Calculated properties

r2SCAN run on Ca3Mg2Ni13 [R-3m, No. 166] finished: bulk resistivity times mean free path along the axis where the product is largest = 18.9 ×10⁻¹⁶ Ω m², transport spin polarisation = 17 %
r2SCAN run on Ca2Ir2Al [C2/c] finished: bulk resistivity times mean free path along the axis where the product is largest = 29.9 ×10⁻¹⁶ Ω m²
r2SCAN run on Au9Zn4 [I4/m] finished: bulk resistivity times mean free path along the axis where the product is largest = 10.9 ×10⁻¹⁶ Ω m²
r2SCAN run on Hf2CrIn [P4/mmm] finished: bulk resistivity times mean free path along the axis where the product is largest = 54.7 ×10⁻¹⁶ Ω m²
r2SCAN+rVV10 run on Pt2Te [Cmcm, No. 63] finished: bulk resistivity times mean free path along the axis where the product is largest = 26.5 ×10⁻¹⁶ Ω m²
r2SCAN run on CoCuLa3 [P-1, No. 2] finished: bulk resistivity times mean free path along the axis where the product is largest = 28.6 ×10⁻¹⁶ Ω m²
r2SCAN run on Ag15In2La2 [R-3m, No. 166] finished: bulk resistivity times mean free path along the axis where the product is largest = 17.2 ×10⁻¹⁶ Ω m²
r2SCAN run on Pt2YZn3 [P6/mmm, No. 191] finished: bulk resistivity times mean free path along the axis where the product is largest = 13.7 ×10⁻¹⁶ Ω m²
r2SCAN run on CoNi12V3 [P4/mmm, No. 123] finished: bulk resistivity times mean free path along the axis where the product is largest = 29.1 ×10⁻¹⁶ Ω m², transport spin polarisation = -20 %
r2SCAN run on NSnZr3 [Cmcm, No. 63] finished: bulk resistivity times mean free path along the axis where the product is largest = 42.5 ×10⁻¹⁶ Ω m²
r2SCAN run on CuPd5Pt2 [Immm, No. 71] finished: bulk resistivity times mean free path along the axis where the product is largest = 6.05 ×10⁻¹⁶ Ω m²
r2SCAN run on Au3Y [P6_3/mmc, No. 194] finished: bulk resistivity times mean free path along the axis where the product is largest = 16.1 ×10⁻¹⁶ Ω m²
r2SCAN run on V2Cr2Mn [Cmcm] finished: bulk resistivity times mean free path along the axis where the product is largest = 53.7 ×10⁻¹⁶ Ω m²
r2SCAN run on Sr2Ni2Ga3 [C2/m] finished: bulk resistivity times mean free path along the axis where the product is largest = 27.9 ×10⁻¹⁶ Ω m²
r2SCAN+rVV10 run on Ba2BiNPt [P4/mmm, No. 123] finished: bulk resistivity times mean free path along the axis where the product is largest = 462 ×10⁻¹⁶ Ω m²
r2SCAN run on Au10In3 [P6_3/m, No. 176] finished: bulk resistivity times mean free path along the axis where the product is largest = 14.8 ×10⁻¹⁶ Ω m²
r2SCAN run on PtIn4 [P4/mmm] finished: bulk resistivity times mean free path along the axis where the product is largest = 11.6 ×10⁻¹⁶ Ω m²
r2SCAN run on Y2Rh5Zn2In [P4/mbm] finished: bulk resistivity times mean free path along the axis where the product is largest = 22.8 ×10⁻¹⁶ Ω m²
r2SCAN run on In3Sc2Zr3 [Pmmm, No. 47] finished: bulk resistivity times mean free path along the axis where the product is largest = 32.0 ×10⁻¹⁶ Ω m²
r2SCAN run on MnPtZn4 [P2_1/m, No. 11] finished: bulk resistivity times mean free path along the axis where the product is largest = 39.1 ×10⁻¹⁶ Ω m²
r2SCAN run on Ag5Cu2 [I4/mmm, No. 139] finished: bulk resistivity times mean free path along the axis where the product is largest = 9.67 ×10⁻¹⁶ Ω m²
r2SCAN run on Pd2Y2Zn15 [R-3m, No. 166] finished: bulk resistivity times mean free path along the axis where the product is largest = 20.0 ×10⁻¹⁶ Ω m²
r2SCAN+U run on BiCoRuO6 [P312] finished: bulk resistivity times mean free path along the axis where the product is largest = 56.8 ×10⁻¹⁶ Ω m², transport spin polarisation = 43 %
r2SCAN run on Ba2Ge3InPt4 [P-4m2, No. 115] finished: bulk resistivity times mean free path along the axis where the product is largest = 27.5 ×10⁻¹⁶ Ω m²